Computed values

Compound  Case  Method  Remark  E$_{a}$ for permeation (highest transition state on the easiest route through the glass vs. the free gas) [eV]  Diffusion barrier (highest point on the lowest-barrier path through the glass, relative to the lowest-energy site) [eV]
SiO$_{2}$ (amorphous, ordinary density, from bond switching)  one Ne atom, at one cell's bottleneck, in a ring of 7 Si and 7 O atoms, centred 2.41 Å from the nearest atom of the undisturbed glass, closest contact Ne to O 2.49 Å  r²SCAN on r²SCAN+rVV10 geometries  the same calculation in r2SCAN+rVV10 missed its lab check on average over such films; the glass is a bond-switching model  0.20  0.28